Simulation summary

formula & symmetry & case & theory & remark & electron band mass [m₀] \\
\hline
rubidium mercury tin sulfide (Rb$_2$Hg$_3$Sn$_2$S$_8$) & P$\bar{1}$, No. 2 & - & HISS+SOC & - & 0.34 \\
Au$_4$GeO$_4$ & P4$_2$/n, No. 86 & - & r2SCAN meta-GGA & - & 0.70 \\
lanthanum gold oxide (LaAuO$_3$) & P2$_1$/m, No. 11 & - & r2SCAN+rVV10 & doubtful & 1.89 \\
Cs2KRbMg2Cd2Sb4 & Fmm2 & - & r2SCAN meta-GGA & - & 0.17 \\
LuNaPo$_2$ & R$\bar{3}$m, No. 166 & - & r2SCAN meta-GGA & - & 0.44 \\
ordered SnS$_{0.5}$Se$_{1.5}$ & Pmn2$_1$, No. 31 & - & r2SCAN+D3(BJ) & doubtful & 0.33 \\
lead oxide (PbO) & P6$_3$mc, No. 186 & two-dimensional crystal, 1L nanosheet & r2SCAN+rVV10 & - & 0.57 \\
ordered Ba$_{0.5}$Sr$_{0.5}$ZrO$_3$ & I$\bar{4}$2m, No. 121 & - & GGA-PBEsol & - & 0.70 \\
LN-type O$_3$SnZn & - & - & DFT-LDA & - & 0.21 \\
ordered Al$_{0.5}$Ga$_{0.5}$SI & Pc, No. 7 & - & HSE06+D3(BJ) & - & 0.46 \\
BrHHfSe & R3m, No. 160 & - & HSE06+D3(BJ) & - & 0.60 \\
BSe & P$\bar{3}$m1, No. 164 & two-dimensional crystal, 3 ML & rVV10 & - & 0.33 \\
ordered Cd$_{0.25}$Zn$_{0.5}$Hg$_{0.25}$Se & I$\bar{4}$, No. 82 & - & HSE06 hybrid DFT & - & 0.10 \\
Ca$_5$MgS$_5$Te & Cm, No. 8 & - & SG4 & doubtful & 0.42 \\
Li4TeSeO8 & P2221 & - & SOGGA & - & 0.73 \\
Al$_7$BSb$_8$ & Imm2, No. 44 & - & HSEsol & - & 0.19 \\
ordered Mg$_2$Sn$_{0.5}$Ge$_{0.5}$O$_4$ & F$\bar{4}$3m, No. 216 & - & r2SCAN meta-GGA & - & 0.33 \\
S$_5$SeSr$_6$ & C2/m, No. 12 & - & r2SCAN meta-GGA & doubtful & 0.41 \\
magnesium gold fluoride (MgAu$_2$F$_8$) & C2/m, No. 12 & - & r2SCAN+rVV10 & - & 1.21 \\
hafnium tin sulfide (HfSn$_2$S$_6$) & C2/m, No. 12 & - & r2SCAN+D3(BJ) & - & 0.77 \\
BGa$_4$P$_5$ & R3m, No. 160 & - & rMS-RPBEl & - & 0.26 \\
strontium calcium magnesium phosphide (SrCaMgP$_2$) & Cmc2$_1$, No. 36 & - & r2SCAN meta-GGA & - & 0.37 \\
calcium zinc oxide (Ca$_2$ZnO$_3$) & Immm, No. 71 & - & vdW-DF3-opt2 & - & 0.36 \\
ordered GaTe$_{0.5}$Se$_{0.5}$ & C2/m, No. 12 & two-dimensional crystal, 1L nanosheet & MS0 & - & 0.20 \\